Computed values

formula & system & theory & minimum B–W separation [Å] & q$_{Bader}$(B solute) [e] & GB expansion along the plane normal, referenced to the clean GB [Å] \\
\hline
B at the Σ3 (111)[1$\bar{1}$0] STGB in bcc W & interstitial, 2.87 solute atoms/nm² & r2SCAN & 2.20 & -1.08 & 0.07 \\